DFT results

| compound | symmetry | case | measured | theory | remark | result |
|---|---|---|---|---|---|---|
| Zr$_{3}$Ni$_{4}$Ge$_{2}$Si$_{2}$ | Immm | +3% equibiaxial strain in (010), other strain components zero | - | GGA-PBEsol | - | density of states within about 0.4 eV of the Fermi energy 0.443 states/eV per atom; strain energy E$_{s}$ 31.50 meV per atom; average in-plane normal stress (+ tensile, − compressive) 10.82 GPa |
| W$_{2}$Rh$_{2}$CoAl$_{5}$ intermetallic | P1 | ordered variant in Cm | - | HSE | - | density of states within about 0.4 eV of the Fermi energy 0.297 states/eV per atom |
| titanium tantalum vanadium sulfide (TiTa$_{2}$VS$_{8}$) | P2/m | in the HfTa$_{2}$VS$_{8}$ lattice | - | HSE06+D3(BJ) | - | density of states within about 0.4 eV of the Fermi energy 0.215 states/eV per atom; spin polarization ratio near the Fermi energy -4.39 %; largest on-site spin moment 1.778 μB |
| La$_{3}$YAu$_{4}$Pb$_{4}$ intermetallic | C2/m | - | - | GGA-PBEsol | - | density of states within about 0.4 eV of the Fermi energy 0.459 states/eV per atom |
| TiAu4Zn3 | P4/mmm | - | - | SG4 | - | density of states within about 0.4 eV of the Fermi energy 0.472 states/eV per atom |
| cadmium tin mercury telluride (Cd$_{2}$SnHg$_{3}$Te$_{6}$) | Cm | pressurized to 2 GPa | - | GGA-PBEsol | - | density of states within about 0.4 eV of the Fermi energy 0.354 states/eV per atom |
| TaTiVSnS$_{8}$ | P2/m | - | - | rev-vdW-DF2 | - | density of states within about 0.4 eV of the Fermi energy 0.388 states/eV per atom; spin polarization ratio near the Fermi energy 39.17 %; largest on-site spin moment 1.338 μB |
| manganese phosphide (Mn$_{4}$P$_{3}$) | C2/m | - | - | GGA-PBEsol | - | density of states within about 0.4 eV of the Fermi energy 0.920 states/eV per atom; spin polarization ratio near the Fermi energy -4.31 %; largest on-site spin moment 1.970 μB |
| AuPd$_{5}$Sn$_{6}$ intermetallic | P$\bar{3}$m1 | - | - | LDA | - | density of states within about 0.4 eV of the Fermi energy 0.391 states/eV per atom |
| calcium bismuth oxide (Ca$_{7}$Bi$_{3}$O$_{2}$) | I4/mmm | - | - | r²SCAN | - | density of states within about 0.4 eV of the Fermi energy 0.387 states/eV per atom |
| GeSiC2 | P3m1 | - | - | GGA-PBEsol | - | density of states within about 0.4 eV of the Fermi energy 0.169 states/eV per atom |
| barium iron cobalt phosphide (BaFeCoP$_{2}$) | C2 | - | - | r²SCAN+rVV10 | - | density of states within about 0.4 eV of the Fermi energy 0.497 states/eV per atom |
| theta-MnN | - | - | MnN (θ, tetragonally distorted rocksalt, I4/mmm): ordered moment 3.3 μB (for Mn, 298 K, neutron powder diffraction) | WC | - | density of states within about 0.4 eV of the Fermi energy 0.451 states/eV per atom; largest on-site spin moment 3.104 μB |
| Mo$_{6}$Co$_{7}$ intermetallic | R$\bar{3}$m | - | - | GGA-PBEsol | - | density of states within about 0.4 eV of the Fermi energy 1.181 states/eV per atom; spin polarization ratio near the Fermi energy -5.18 %; largest on-site spin moment 0.980 μB |
| GeAs$_{2}$ | Pa$\bar{3}$ | - | - | r²SCAN | - | density of states within about 0.4 eV of the Fermi energy 0.340 states/eV per atom |
| strontium palladium oxide (SrPd$_{4}$O$_{8}$) | R$\bar{3}$m | +3% equibiaxial strain in (0001), other strain components zero | - | AM05 | doubtful: the average over energy may be far from the value at the Fermi level itself, and can even change the other way | density of states within about 0.4 eV of the Fermi energy 0.732 states/eV per atom |